Within r2SCAN+rVV10, thiophene adsorbed on a-Si$_3$N$_4$ surface bearing 4.3 NH$_2$ groups and 4.3 NH groups per nm² (1.16 nm² cell) (remark: one patch of a glass that a learned potential made; the slab has a lower form) is found to have a shortest distance from the molecule's H to the surface's N of 2.52 Å and a net Bader charge of the adsorbed molecule of -0.01 e.